Simulation summary

Q: What does DD-r²SCAN give for the Si<sub>Al</sub> defect in theta-Al<sub>2</sub>O<sub>3</sub> in #12 (on Al bonded to 4 O at 1.77 Å on average, magnetization 0 μB per cell at charge +1 and 1 μB per cell at charge 0) (remark: one charge is never the lowest (negative U); such values missed their lab check)?
A: The energy released on relaxing charge state +1 from the equilibrium geometry of charge state 0 to its own is 2.84 eV, the mean number of phonons emitted (Huang–Rhys factor) on relaxing in charge state +1 from the charge 0 geometry is 44, the effective phonon energy ħΩ in charge state +1, along the +1/0 configuration coordinate is 61 meV, the effective phonon energy ħΩ in charge state 0, along the +1/0 configuration coordinate is 66 meV and the emission FWHM at 0 K for hole capture in charge state 0 is 1.02 eV.

Q: What does PBEsol give for the band of the symmetric C-H stretch of CH3 bonded to Si (3 modes per cell) at the reacting site before the step O-SiMe3* + SiH(NMe2)3 → O-SiH(NMe2)2* + SiMe3(NMe2) (earlier: SiMe3(NMe2) binds at O-H and loses NMe2 as HNMe2) on (101)-oriented alpha-cristobalite SiO<sub>2</sub> with 4.9 Q3 Si-OH surface sites per nm² (1.6 nm² per periodic cell) (remark: not checked against measurements; rough, from few k-points)?
A: The I<sub>IR</sub> per cell (in-plane, x + y) is 6.8 km/mol.

Q: What does r²SCAN on r²SCAN+rVV10 geometries give for a surface Hf atom (bonded to 5 O and 2 F, and to F of the adsorbate; 1.3 Å below the adsorbate-free surface's top heavy atom) beside reacted NF3 (split into NO (with O from the slab, with no bond to the surface) and 3 × F (on Hf)) on fluorine-terminated m-HfO<sub>2</sub>(001) with a bridging F density of 7.6 nm⁻² (coverage = 0.95/nm2) (remark: one of several forms of this termination; the surface is metastable, as it has a lower form; other products may be lower)?
A: The Hf Bader charge (ground state) is 2.72 e and the atoms-in-molecules (AIM) charge on Hf with the core vacancy present and its charge counted is 2.89 e.

Task: estimate the r²SCAN ΔSCF on r²SCAN+rVV10 geometries result for a C atom (in a molecule with no bond to the surface; bonded to 3 H and O; 3.7 Å above the adsorbate-free surface's top heavy atom; one of 3 alike) of intact adsorbed Hf(OMe)4 on Ru(0001), with a full layer of H in fcc hollows (coverage 0.99 per nm²) (remark: not checked against measurements; the hole is probably overscreened in this small cell).
Answer: core-level C 1s binding-energy shift (relative to C bonded to 3 H and O in gaseous Hf(OMe)4, after adding the adsorbate-free surface's work function) -1.00 eV and final-state (screening) part of the C 1s shift (relative to C bonded to 3 H and O in gaseous Hf(OMe)4, after adding the adsorbate-free surface's work function) -1.61 eV